Calculated properties

Q: What does r2SCAN+U give for the (10-14) FeNi<sub>2</sub>SbO<sub>6</sub> surface (R3) (remark: may be polar)?
A: The specific surface energy is 1.6 J/m2.

Q: What does r2SCAN+rVV10 give for the (100) GdHCl<sub>2</sub> surface (P2<sub>1</sub>/m)?
A: The specific surface energy is 0.1 J/m2.

Q: What does r2SCAN give for the (110) half-Heusler SnAuMg surface?
A: The specific surface energy is 0.9 J/m2.

Q: What does r2SCAN+rVV10 give for the (021) Zn<sub>2</sub>NaF<sub>5</sub> surface (Cmcm)?
A: The specific surface energy is 0.6 J/m2.

Q: What does r2SCAN+rVV10 give for the (20-3) SiAs<sub>2</sub>Se<sub>4</sub> surface (Cm) (remark: may be polar)?
A: The specific surface energy is 0.3 J/m2.

Q: What does r2SCAN give for the (121) ZnCuAgGeTe<sub>4</sub> surface (I-4)?
A: The specific surface energy is 0.3 J/m2.

Task: estimate the r2SCAN+rVV10 result for the (100) surface of BaZrTe3 (Pnma) (remark: perhaps lowered by a distortion).
Answer: specific surface energy 0.6 J/m2

Q: What does r2SCAN+rVV10 give for the (100) Dy<sub>2</sub>Se<sub>3</sub> surface (Pnma)?
A: The specific surface energy is 0.8 J/m2.

Q: What does r2SCAN+rVV10 give for the (02-21) MoSe<sub>7</sub>F<sub>48</sub> surface (R-3)?
A: The specific surface energy is 0.1 J/m2.

Q: What does r2SCAN give for the (211) Al<sub>11</sub>Ba surface (I4<sub>1</sub>/amd)?
A: The specific surface energy is 0.8 J/m2.

Task: estimate the r2SCAN result for the (010) surface of NaScHfO4 (Pmc21).
Answer: specific surface energy 0.8 J/m2

Q: What does r2SCAN give for the (100) surface of Sc2GeS (I41/amd)?
A: The specific surface energy is 0.8 J/m2.

Task: estimate the r2SCAN+rVV10 result for the (100) Nb<sub>5</sub>Te<sub>4</sub> surface (I4/m).
Answer: specific surface energy 0.6 J/m2

Q: What does r2SCAN give for the (100) surface of Sr2B2O5 (P21/c)?
A: The specific surface energy is 0.6 J/m2.

Task: estimate the r2SCAN result for the (013) W<sub>2</sub>Si surface (Fddd).
Answer: specific surface energy 2.7 J/m2

Q: What does r2SCAN give for the (21-31) surface of CeNiAl (P-62m) (no spin)?
A: The specific surface energy is 1.5 J/m2.

Task: estimate the r2SCAN+U result for the (10-14) Ti<sub>2</sub>MnZnO<sub>6</sub> surface (R3).
Answer: specific surface energy 1.0 J/m2

Task: estimate the r2SCAN result for the (130) AlHf<sub>4</sub>N<sub>2</sub> surface (Cmcm).
Answer: specific surface energy 1.8 J/m2

Q: What does r2SCAN give for the (101) Sr<sub>2</sub>PO<sub>3</sub>N surface (Pnma)?
A: The specific surface energy is 1.0 J/m2.

Task: estimate the r2SCAN result for the (10-1) surface of Lu11Y12PdO24(O2)12 (Cm).
Answer: specific surface energy 1.1 J/m2

Q: What does r2SCAN give for the (110) surface of Cu2CdGeSe2S2 (Pmn21)?
A: The specific surface energy is 0.3 J/m2.

Q: What does r2SCAN give for the (100) double perovskite UMgBa<sub>2</sub>O<sub>6</sub> surface?
A: The specific surface energy is 1.1 J/m2.

Q: What does r2SCAN give for the (010) Sn<sub>4</sub>Ca<sub>3</sub>SrO<sub>12</sub> surface (Pm)?
A: The specific surface energy is 1.4 J/m2.

Q: What does r2SCAN give for the (111) face-centered cubic Os surface?
A: The specific surface energy is 2.9 J/m2.